Computed values

B2 NiAl in Pm-3m, #221, (110) facet, 6.1 Å thick layer
functional: PET-OMat-S (machine-learned potential)
surface energy: 1.54 J/m2

AlB5N6 in Cm, #8, nanosheet, 1L nanosheet
functional: r2SCAN+rVV10
remark: doubtful
electron affinity: 1.97 eV